DFT results

r2SCAN+rVV10 run on bare Ru(0001), band of the antisymmetric C-H stretch of CH3 bonded to N (2 modes per cell) at the reacting site before the step NMe2* + H* → HNMe2 (earlier: HNMe2 dissociates at a bond to H), 1.0 nm² cell (remark: such values missed their lab check in r2SCAN+rVV10) finished: harmonic frequency ω of the band's lowest-frequency mode = 3034 cm⁻¹, ω_harm (highest mode of the band) = 3038 cm⁻¹